HSE06 gives Al5GaPAs2Sb3 (Cm) an energy of mixing from Ga6PAs2Sb3 and Al6PAs2Sb3 in the Cm structure of 8.395 meV/atom.